Simulation summary

At the r2SCAN level, O7 Pb2 Si2 Zn1 (#113) (remark: or more) shows a maximum eigenvalue of the hole effective-mass tensor of 50 m_0.